Simulation summary

YSb5O12 (R-3m) | DFT (r2SCAN) | square root of the per-axis mean-square displacement (MSD) of Y at 0 K 0.052 Å | square root of the per-axis mean-square displacement (MSD) of Sb at 0 K 0.031 Å | square root of the per-axis mean-square displacement (MSD) of O at 0 K 0.057 Å
CoGaZr (P-62m, hexagonal) | DFT (r2SCAN) | square root of the per-axis mean-square displacement (MSD) of Zr at 0 K 0.036 Å | square root of the per-axis mean-square displacement (MSD) of Co at 0 K 0.041 Å | square root of the per-axis mean-square displacement (MSD) of Ga at 0 K 0.040 Å
AsBa₂GaSn (P2₁/m, monoclinic) | r²SCAN+rVV10 | square root of the per-axis mean-square displacement (MSD) of Ba at 0 K 0.043 Å | square root of the per-axis mean-square displacement (MSD) of Ga at 0 K 0.048 Å | square root of the per-axis mean-square displacement (MSD) of Sn at 0 K 0.044 Å | square root of the per-axis mean-square displacement (MSD) of As at 0 K 0.046 Å
Cr₂F₈MnZn (C2/m, monoclinic) | r²SCAN+U | square root of the per-axis mean-square displacement (MSD) of Zn at 0 K 0.044 Å | square root of the per-axis mean-square displacement (MSD) of Mn at 0 K 0.046 Å | square root of the per-axis mean-square displacement (MSD) of Cr at 0 K 0.044 Å | square root of the per-axis mean-square displacement (MSD) of F at 0 K 0.067 Å
Cl₂Mn₃O₈Sr₄ (I4/mmm, tetragonal) | r²SCAN+U+rVV10 | square root of the per-axis mean-square displacement (MSD) of Sr at 0 K 0.039 Å | square root of the per-axis mean-square displacement (MSD) of Mn at 0 K 0.035 Å | square root of the per-axis mean-square displacement (MSD) of O at 0 K 0.058 Å | square root of the per-axis mean-square displacement (MSD) of Cl at 0 K 0.054 Å
SeSi₂ (Cmcm, orthorhombic) | r²SCAN+rVV10 | square root of the per-axis mean-square displacement (MSD) of Si at 0 K 0.050 Å | square root of the per-axis mean-square displacement (MSD) of Se at 0 K 0.046 Å
AgAlO₂ (P6₃/mmc, hexagonal) | DFT (r2SCAN) | square root of the per-axis mean-square displacement (MSD) of Ag at 0 K 0.037 Å | square root of the per-axis mean-square displacement (MSD) of Al at 0 K 0.042 Å | square root of the per-axis mean-square displacement (MSD) of O at 0 K 0.049 Å
BaPdWO6 (P312) | DFT (r2SCAN) | square root of the per-axis mean-square displacement (MSD) of Ba at 0 K 0.040 Å | square root of the per-axis mean-square displacement (MSD) of Pd at 0 K 0.033 Å | square root of the per-axis mean-square displacement (MSD) of W at 0 K 0.030 Å | square root of the per-axis mean-square displacement (MSD) of O at 0 K 0.059 Å
KHC₃O₂ (P2₁/c, monoclinic) | DFT (r2SCAN) | square root of the per-axis mean-square displacement (MSD) of K at 0 K 0.064 Å | square root of the per-axis mean-square displacement (MSD) of H at 0 K 0.137 Å | square root of the per-axis mean-square displacement (MSD) of C at 0 K 0.064 Å | square root of the per-axis mean-square displacement (MSD) of O at 0 K 0.073 Å
CaTa2O6 (C2/m) | DFT (r2SCAN) | square root of the per-axis mean-square displacement (MSD) of Ca at 0 K 0.050 Å | square root of the per-axis mean-square displacement (MSD) of Ta at 0 K 0.027 Å | square root of the per-axis mean-square displacement (MSD) of O at 0 K 0.057 Å
AgNbS3 (Cmcm) | DFT (r2SCAN) | square root of the per-axis mean-square displacement (MSD) of Ag at 0 K 0.057 Å | square root of the per-axis mean-square displacement (MSD) of Nb at 0 K 0.033 Å | square root of the per-axis mean-square displacement (MSD) of S at 0 K 0.047 Å
In₃Na₄O₈Tl (R-3m, rhombohedral) | DFT (r2SCAN) | square root of the per-axis mean-square displacement (MSD) of Na at 0 K 0.062 Å | square root of the per-axis mean-square displacement (MSD) of Tl at 0 K 0.029 Å | square root of the per-axis mean-square displacement (MSD) of In at 0 K 0.033 Å | square root of the per-axis mean-square displacement (MSD) of O at 0 K 0.056 Å
K₂MnO₁₁U₃ (R-3c, rhombohedral) | r²SCAN+U | square root of the per-axis mean-square displacement (MSD) of K at 0 K 0.059 Å | square root of the per-axis mean-square displacement (MSD) of Mn at 0 K 0.046 Å | square root of the per-axis mean-square displacement (MSD) of U at 0 K 0.026 Å | square root of the per-axis mean-square displacement (MSD) of O at 0 K 0.061 Å
OSZn₂ (I-42d, tetragonal) | DFT (r2SCAN) | square root of the per-axis mean-square displacement (MSD) of Zn at 0 K 0.045 Å | square root of the per-axis mean-square displacement (MSD) of O at 0 K 0.054 Å | square root of the per-axis mean-square displacement (MSD) of S at 0 K 0.048 Å
Al2BiSb (I-42d) | r²SCAN+rVV10 | square root of the per-axis mean-square displacement (MSD) of Al at 0 K 0.055 Å | square root of the per-axis mean-square displacement (MSD) of Bi at 0 K 0.036 Å | square root of the per-axis mean-square displacement (MSD) of Sb at 0 K 0.040 Å
CrNbO₄ (C2/m, monoclinic) | r²SCAN+U | square root of the per-axis mean-square displacement (MSD) of Cr at 0 K 0.035 Å | square root of the per-axis mean-square displacement (MSD) of Nb at 0 K 0.031 Å | square root of the per-axis mean-square displacement (MSD) of O at 0 K 0.055 Å